Computed values

We ran GGA-PBEsol on Pb₅S₂Se₃ (space group I4/mmm, #139) ((001)-plane biaxial strain: +3%, cell clamped out of plane) and found that its energy relative to the unstrained cell is 21.11 meV/atom and its mean in-plane stress, positive in tension is 3.775 GPa.
When CoRh₂In (space group Fm3̄m, #225) is calculated with r2SCAN meta-GGA, the density of states within about 0.2 eV of the Fermi level is 1.129 states/eV per atom, the mean Fermi velocity is 1.747 10⁵ m/s, the spin polarisation near the Fermi level is -78.97 % and the largest spin moment on one atom is 2.210 μB.